First-principles data

RPBE//rev-vdW-DF2 run on decomposition of surface-bound (CH₃)₃CN to surface-bound CH₃C(CH₂)(CH₃)N and H on Mo(110) with 7.1 coadsorbed Cl atoms per nm², surface cell area 1.12 nm² (remark: not checked against measurements; the layer rearranges into a higher form than its reference, and a lower one may exist) finished: reaction energy with each species adsorbed separately = 0.69 eV
RPBE//rev-vdW-DF2 run on the reaction CHCC* → CHC* + C* on Ru(10-11) (remark: not checked against measurements) finished: reaction energy with each species adsorbed separately = -0.79 eV
RPBE//rev-vdW-DF2 run on CH₂CH* → CH₂C* + H* on Ir(211) (remark: not checked against measurements) finished: reaction energy with each species adsorbed separately = -0.07 eV
optB88-vdW//rev-vdW-DF2 run on the reaction SiClOC(CH3)(CHC(CH3)(O))* → SiOC(CH3)(CHC(CH3)(O))* + Cl* on Ni/Si-terminated NiSi(111) (remark: not checked against measurements; the surface itself rearranges) finished: reaction energy with each species adsorbed separately = -0.31 eV
optB88-vdW//rev-vdW-DF2 run on elementary step Al(CH₃)₂* + CuI* → Al(CH₃)₂I* + Cu* on Al-terminated θ-CuAl₂(001) (remark: this method puts whole depositions too far uphill; the surface itself rearranges) finished: reaction energy with each species adsorbed separately = -0.12 eV
r2SCAN+rVV10//rev-vdW-DF2 run on reaction Mo((CH3)3CN)(N(CH3)2)* → Mo(N(CH3)2)* + (CH3)3CN* on Si-terminated Mo5Si3(110) (remark: this method puts whole depositions too far uphill; a ligand is bound by another atom than usual) finished: reaction energy with each species adsorbed separately = -0.02 eV
RPBE//rev-vdW-DF2 run on the reaction Ta(NH)Cl* → TaCl* + NH* on N-terminated ε-TaN(10-11) (remark: this method puts whole depositions too far uphill) finished: reaction energy with each species adsorbed separately = 0.36 eV
r2SCAN+rVV10//rev-vdW-DF2 run on reaction COH* → OH* + C* on Si-terminated hexagonal MoSi2(10-11) (remark: not checked against measurements) finished: reaction energy with each species adsorbed separately = -1.75 eV
RPBE//rev-vdW-DF2 run on the reaction SiH2OH* → SiHOH* + H* on Si-terminated Mo3Si(110) (remark: not checked against measurements) finished: reaction energy with each species adsorbed separately = 0.12 eV
optB88-vdW//rev-vdW-DF2 run on reaction Al(EtCp)Cl2* → Al(EtCp)Cl* + Cl* on Al/Ir-terminated IrAl(110) (remark: this method puts whole depositions too far uphill) finished: reaction energy with each species adsorbed separately = 0.09 eV
rev-vdW-DF2 run on reaction Hf(MeCp)(NH2)* → Hf(MeCp)(NH)* + H* on Hf/N-terminated HfN(100) (remark: this method puts whole depositions too far uphill; the program warned about an electronic state) finished: reaction energy with each species adsorbed separately = -0.21 eV
RPBE//rev-vdW-DF2 run on N atom transfer from adsorbed CH₂N to the Si-terminated NbSi₂(10-12) surface, leaving CH₂* (remark: not checked against measurements; the surface itself rearranges) finished: reaction energy with each species adsorbed separately = -0.45 eV
RPBE//r2SCAN+rVV10 run on Si(100)(2×1)-H, one H atop each dimer atom, etch step (*Si)2(*SiH)SiH + F2(g) → (*Si)2SiHF + *SiHF (F2 breaking the Si-Si dimer bond; doped with P; P in place of a subsurface Si, two bonds from the site), 1.18 nm² surface cell (remark: not checked against measurements) finished: reaction energy referenced to the separated reactants = -6.75 eV
rev-vdW-DF2 run on loss of one H atom from adsorbed CCHCHCHC to the Al/Rh-terminated RhAl(110) surface, leaving CCHCHCC* and H* (remark: not checked against measurements) finished: reaction energy with each species adsorbed separately = 0.52 eV
r2SCAN+rVV10//rev-vdW-DF2 run on the reaction SiF3CH3* → SiF2CH3* + F* on Ru/Si-terminated CsCl-type RuSi(110) (remark: not checked against measurements) finished: reaction energy with each species adsorbed separately = 0.05 eV
RPBE//rev-vdW-DF2 run on reaction Co(tmeda)Cl* → Co(tmeda)* + Cl* on Al/Co-terminated CoAl(110), tmeda: tetramethylethylenediamine (remark: this method puts whole depositions too far uphill; may include the slab's own magnetism) finished: reaction energy with each species adsorbed separately = -0.79 eV